| Crystal | Symmetry | Case | Functional | Remark | Substitution energy [eV] |
|---|---|---|---|---|---|
| W3MoS5Se3 | Cm | Bi substituting for Se (site 1 of 3), 1 in 6 | PET-OMat-S+D3(BJ) (machine-learned potential) | - | 1.8 |
| C$_{2}$GeSi$_{3}$ | No. 119 | substitutional As impurity at the Ge site (As$_{Ge}$), 1/5 substitution | PBEsol | - | 0.2 |
| InCu3O2 | R-3m | Cl substituting for O, 1 in 8 | revPBE | doubtful: it includes the strain energy of another functional's geometry | 0.9 |
| As$_{3}$Be$_{2}$PSi$_{2}$ | No. 6 | substitutional Ga impurity at the Si site (Ga$_{Si}$) (next to 2 As and 2 P), 1/8 substitution | PBEsol | - | -0.4 |
| CdNa$_{2}$Pb | No. 216 | substitutional Bi impurity at the Cd site (Bi$_{Cd}$), 1/8 substitution | PBE | doubtful: it includes the strain energy of another functional's geometry | 0.2 |
| In$_{2}$S$_{4}$Zn | No. 186 | substitutional Fe impurity at the Zn site (Fe$_{Zn}$), 1/6 substitution | r2SCAN+D3(BJ) | - | 1.0 |
| CGe$_{3}$Si$_{2}$ | No. 156 | substitutional As impurity at the Ge site (As$_{Ge}$) (next to 3 Ge and 1 Si), 1/12 substitution | PBEsol | - | 0.1 |
| HfO$_{8}$Si$_{2}$Sn | No. 119 | substitutional In impurity at the Si site (In$_{Si}$) (site 1 of 2), 1/6 substitution | PBE | doubtful: it includes the strain energy of another functional's geometry | 7.6 |